Simulation summary

With GGA-PBEsol, we obtain for alpha-Ta (+2% biaxial strain in the (001) plane, other dimensions held) a DOS near EF (about ±0.2 eV) of 1.361 states/eV per atom, a Fermi-surface average of vF of 5.849 10⁵ m/s, an elastic strain energy of 18.41 meV/atom and an average of the two in-plane principal stresses (tension taken as positive) of 8.313 GPa.
Calculations on VCuBr2F [P2/m] (at 2.5 GPa) with DFT-LDA yield a DOS near EF (about ±0.2 eV) of 0.512 states/eV per atom, a spin polarisation of the electronic states near the Fermi level of 98.36 % and a largest single-site spin moment (m_max) of 2.920 Bohr magnetons.
With PBEsol+D3(BJ), we obtain for CuCl2 [P4/mmm] (remark: doubtful) a DOS near EF (about ±0.2 eV) of 0.571 states/eV per atom.
With LAK, we obtain for Ti2NbN3 [I4/mmm] (+1.5% biaxial strain in the (001) plane) a DOS near EF (about ±0.2 eV) of 0.443 states/eV per atom.
Calculations on Sn3Ge2Si [Cm] with MS2 yield a DOS near EF (about ±0.2 eV) of 0.035 states/eV per atom.
Calculations on PtCoCuAl [P4mm] with GGA-PBE (remark: doubtful) yield a DOS near EF (about ±0.2 eV) of 0.788 states/eV per atom.
With r²SCAN, we obtain for Fe2Ni [I4/mmm] a DOS near EF (about ±0.2 eV) of 0.690 states/eV per atom, a Fermi-surface average of vF of 4.203 10⁵ m/s, a spin polarisation of the electronic states near the Fermi level of -58.59 % and a largest single-site spin moment (m_max) of 2.847 Bohr magnetons.
Calculations on MnCoPtNi [Pmmm] with GGA-PBEsol (remark: doubtful) yield a DOS near EF (about ±0.2 eV) of 1.230 states/eV per atom and a spin polarisation of the electronic states near the Fermi level of 21.33 %.